ordered W$_{0.5}$Mo$_{0.5}$S$_{0.5}$Te$_{1.5}$ (P3m1), P-for-S substitution, substituted fraction x = 1/4 | rev-vdW-DF2 | substitution energy: 1.22 eV
rock-salt PbTe (Fm-3m), Sb substituting for Te, 1 in 16 | r²SCAN (remark: doubtful) | substitution energy: 1.42 eV
SrAlSi (P-6m2), Ga substituting for Al, 1 in 8 | SevenNet-l3i5 (machine-learned potential) | substitution energy: -0.15 eV
palladium nickel gallium arsenide PdNiGaAs (Pmn2$_{1}$), Pt-for-Pd substitution, substituted fraction x = 1/8 | PBEsol | substitution energy: -0.06 eV
ordered GaSe$_{0.5}$S$_{0.5}$ (R3m), Cl-for-S substitution (site 1 of 2), substituted fraction x = 1/8 | MACE-MPA-0+D3(BJ) (machine-learned potential) | substitution energy: 0.17 eV
HfSiO$_{4}$ (P2$_{1}$), B-for-Si substitution (site 1 of 2), substituted fraction x = 1/4 | PBE (remark: doubtful: it includes the strain energy of another functional's geometry) | substitution energy: 4.16 eV
rutile TiO$_{2}$, W-for-Ti substitution, substituted fraction x = 1/8 | TPSS (remark: doubtful: it includes the strain energy of another functional's geometry) | substitution energy: 3.85 eV
FeB-type TiSi, Ga-for-Si substitution, substituted fraction x = 1/16 | PBEsol | substitution energy: 0.68 eV
diamond cubic Si, As substitutional, substituted fraction x = 1/32 | PBE | substitution energy: 0.48 eV
tungsten molybdenum silicide W$_{2}$MoSi$_{6}$ (Immm), Ge-for-Si substitution (next to 1 Mo, 5 Si and 4 W), substituted fraction x = 1/18 | PBE | substitution energy: 0.75 eV
theta-Al$_{2}$O$_{3}$, Ga-for-Al substitution (4-fold site), substituted fraction x = 1/12 | PET-OMat-S (machine-learned potential) | substitution energy: 2.95 eV
Bi3SbSe3Te3, As substituting for Se (next to 3 Bi) in a sheet, 1 in 6 | LDA (remark: doubtful: it includes the strain energy of another functional's geometry) | substitution energy: 1.42 eV
ordered W$_{0.5}$Mo$_{0.5}$Se$_{0.25}$Te$_{1.75}$ (Pm), Bi-for-Te substitution (site 5 of 7), substituted fraction x = 1/14 | rVV10 | substitution energy: 0.97 eV
ordered Si$_{2.5}$Ge$_{0.5}$C$_{2}$ (Cm), P-for-Si substitution (site 3 of 5), substituted fraction x = 1/15 | PBEsol | substitution energy: 1.33 eV
lithium zinc silicide Li$_{2}$ZnSi$_{3}$ (Cm), Al-for-Si substitution (next to 6 Li, 1 Si and 3 Zn), substituted fraction x = 1/12 | PBE | substitution energy: 0.58 eV
Ti2Sn2S7Se (P3m1), Ta substituting for Sn (site 2 of 2), 1 in 6 | PBE (remark: doubtful: it includes the strain energy of another functional's geometry) | substitution energy: -2.23 eV
GeSe$_{2}$ (I-42d), Cl-for-Se substitution, substituted fraction x = 1/16 | RPBE (remark: doubtful: it includes the strain energy of another functional's geometry) | substitution energy: 0.13 eV
Si$_{2}$CGe (R3m), B-for-Si substitution (3-fold site), substituted fraction x = 1/14 | PET-OMat-S (machine-learned potential) | substitution energy: 1.16 eV
GeSb$_{2}$Se$_{2}$Te$_{2}$ (R3m), Ga-for-Ge substitution, substituted fraction x = 1/4 | PET-OMAD-S (machine-learned potential) (remark: doubtful: it includes the strain energy of another functional's geometry) | substitution energy: -0.14 eV
ordered In$_{0.25}$Ga$_{0.75}$Te (P3m1), Cd-for-In substitution, substituted fraction x = 1/4 | PET-MAD-S 1.6 (machine-learned potential) (remark: doubtful: it includes the strain energy of another functional's geometry) | substitution energy: 0.61 eV
ordered Zn$_{0.25}$Cd$_{0.75}$O (P-43m), Mg-for-Zn substitution, substituted fraction x = 1/4 | PBE | substitution energy: -2.45 eV
YSc2N3 (P-3m1), Hf substituting for Sc, 1 in 8 | PET-OMat-S (machine-learned potential) | substitution energy: -0.65 eV
indium aluminum oxide InAlO$_{3}$ (R3c), Ga-for-Al substitution, substituted fraction x = 1/8 | PBE+D3(BJ) (remark: doubtful: it includes the strain energy of another functional's geometry) | substitution energy: 2.88 eV
MgGeP$_{2}$ (Pna2$_{1}$), Ga-for-Ge substitution, substituted fraction x = 1/8 | r²SCAN | substitution energy: 0.32 eV